DFT results

Compound, Symmetry, Functional, Remark, Magnetization M [μB/atom]
Cr2HfVN4, R3m, r2SCAN meta-GGA, doubtful, 0.91